First-principles data

YCuMgSe3 (space group P21/m, No. 11)
functional: r2SCAN shifted to the HSE06 gap
calculated E_onset − E_g: 0.53 eV
direct absorption edge (α = 10 μm⁻¹): 3.21 eV
direct contribution to the absorption coefficient at 589 nm: 1.0 per μm
ideal solar cell efficiency η (thickness L = 0.5 μm, direct absorption): 20.9 %

Sr3Si4P6 (space group P21/m, No. 11)
functional: r2SCAN shifted to the HSE06 gap
calculated E_onset − E_g: 1.00 eV
direct absorption edge (α = 10 μm⁻¹): 2.92 eV
direct contribution to the absorption coefficient at 589 nm: 0.66 per μm
ideal solar cell efficiency η (thickness L = 0.5 μm, direct absorption): 11.1 %